Simulation summary

At the LAK on r²SCAN geometries level, a Zn atom (bonded to 4 O; 2.95 Å from the defect) at an O vacancy (charge +2; the missing O was bonded to 2 In and 2 Zn; nearest metals In at 2.2 Å, In at 2.4 Å, Zn at 2.7 Å, Zn at 2.9 Å and Zn at 3.1 Å) in amorphous InGaZnO4 (cooled at 270 K/ps) (remark: such values missed their lab check; a learned potential made the glass) shows a C_Q (e²qQ/h) of ⁶⁷Zn of 24.6 MHz.